SnZn2HgS4 [P-42m]
functional: DFT-PBEsol
remark: doubtful: the cell and its end members may not have kept one structure
mixing enthalpy with respect to P-43m SnHg3S4 and P-43m SnZn3S4: -6.413 meV/atom